Computed values

We ran PBEsol on a ruthenium atom occupying a platinum lattice site in B20 PtAl (1 in 16) and found that its DOS near E_F (about ±0.4 eV) is 0.328 states/eV per atom. We ran PBEsol on Ag6Au2Al in Immm, no. 71 and found that its formation energy is -0.1 eV/atom.